Computed values

optPBE-vdW predicts that HgZnS2 (#31) has a mean electron mass of 0.06 electron masses.
DFT (r2SCAN) gives Be2HF3 (#5) a mean electron mass of 2.39 electron masses.
TPSS gives CsPOBrCl3 (P1) (remark: doubtful) a mean electron mass of 3.65 electron masses.
r2SCAN+D3(BJ)-ATM predicts that YLuV2O8 (#119) has a mean electron mass of 1.17 electron masses.
DFT (PBEsol) predicts that CoCrO3 (R-3) (remark: doubtful: the gap is so narrow that the bands may be inverted) has a mean electron mass of 1.52 electron masses.
HSE06+D3(BJ) predicts that I8Br3Cl (P1) has a mean electron mass of 0.67 electron masses.
DFT (PBEsol) predicts that SrCaZnN2 (#107) (remark: doubtful) has a mean electron mass of 0.36 electron masses.
HSE12 gives Pb4Hg2Se4TeS (#8) a mean electron mass of 0.25 electron masses.
rMS-RPBEl predicts that MgSiPSb (#9) has a mean electron mass of 0.35 electron masses.
DFT (r2SCAN) gives K4HCl2Br (#10) (remark: doubtful) a mean electron mass of 0.89 electron masses.
AM05 predicts that CaSiAs2 (#122) has a mean electron mass of 0.47 electron masses.
DFT (r2SCAN) predicts that HgZn4Te5 (#44) has a mean electron mass of 0.09 electron masses.